According to HSE06 on r2SCAN geometries, substitutional Si on the As site at the As-core 90° Shockley partial in gallium arsenide (F-43m, cubic) (Burgers vector 1/6⟨112⟩, line along ⟨110⟩, glide plane (111), core structure: glide set, with the double-period reconstruction, one defect per 16.0 Å of line) (remark: the same calculation in r2SCAN missed its lab check in Si; includes the potential of a charged line, which depends on the cell) has a binding energy to the dislocation (positive if they attract, Fermi level 0.25 eV above the valence band) of 0.94 eV and a binding energy to the dislocation (positive if they attract, Fermi level 1.11 eV above the valence band) of 0.94 eV.